Calculated properties

r2SCAN+rVV10//rev-vdW-DF2 predicts that breakdown of Mo(CO)₆* into Mo(CO)₅* and CO* on an Mo(110) surface carrying a preadsorbed O layer of 11.4 atoms per nm² (in-plane cell area 1.75 nm²) (remark: the same calculation in rev-vdW-DF2 missed its lab check on clean surfaces' barriers; the layer has a lower arrangement that the search missed; the layer rearranges into a higher form than its reference, and a lower one may exist) has an energy of the activated complex relative to the reactant in the gas phase of -1.16 eV and a ΔE_TS relative to the clean surface (gas-phase reference for both) of 3.99 eV.

rev-vdW-DF2 gives the reaction Ru(acac)3* → Ru(acac)2* + acac* on Ru(0001) precovered with 0.6 acac per nm² (1.59 nm² cell, acac: acetylacetonate) (remark: this method missed its lab check on clean surfaces' barriers; the barrier may be too high, as the path starts above the reactants' lowest state; any barrier to entering the layer is left out; DFT didn't follow the whole path) an energy of the activated complex relative to the reactant in the gas phase of -2.05 eV.